| formula | symmetry | case | method | result |
|---|---|---|---|---|
| Pt4Cu3Al | C2/m | - | DFT-HSE06 | density of states within about 0.4 eV of the Fermi level 0.265 states/eV per atom |
| iron nickel phosphide Fe2NiP | I-4, No. 82 | (110) surface plane, 12.5 Å thick | DFT (LDA) | density of states within about 0.2 eV of the Fermi level 0.866 states/eV per atom; spin polarisation near the Fermi level -38.04 %; largest spin moment on one atom 2.532 μB |